Computed values

DFT-PBEsol gives the [11-2]-oriented open step on the titanium-terminated (111) face of cubic TiN [No. 225] (monolayer-high unreconstructed step from the (375) vicinal surface, terrace width 7.4 Å, most stable edge termination in PBEsol for μ midway between the elemental limits, lowest-coordinated edge atom Ti (CN 3), N excess of 1 per step period over bulk plus terraces) (remark: the same calculation in r2SCAN+rVV10 missed its lab check; the unreconstructed terrace may be unstable against steps) a step formation energy per period (chemical potentials midway between the pure elements' limits) of -917 meV, a step formation energy per length (chemical potentials midway between the pure elements' limits) of -177.9 meV/Å, a step formation energy per period (Ti-rich, at pure Ti's chemical potential) of 1026 meV and a step formation energy per period (N-rich, at pure N's chemical potential) of -2861 meV.